With scalar-relativistic r2SCAN, we obtain for an isolated pair of neutral V and Tl atoms (lowest electronic state found, the interaction energy over the bare nuclei's repulsion) (remark: not checked against measurements; r2SCAN's free V atom has a configuration that isn't the lowest in CCSD(T); lacks spin-orbit coupling, which matters here) a screening function (1 Å apart) of 0.00674, a screening function (1.1 Å apart) of 0.00489, a screening function (1.2 Å apart) of 0.00358, a screening function (1.3 Å apart) of 0.00261, a screening function (1.4 Å apart) of 0.00188 and a screening function (1.5 Å apart) of 0.00135.